When a Si dangling bond (backed by three C) with added O near the interface of SiO2 on the polar faces of 4H-SiC (model 3) (0.7 Å into the 4H-SiC from interface 1, the Si face, (0001), of 4H-SiC against SiO2) is calculated with HISS (remark: one site in one model; shallow levels aren't counted; a lower structure may be missing; the passivant also bonds to other atoms; the defect moves or rebonds away from this site), the stable charge with the Fermi level at the VBM of 4H-SiC is 1 e and the stable charge with the Fermi level at the CBM of 4H-SiC is -1 e.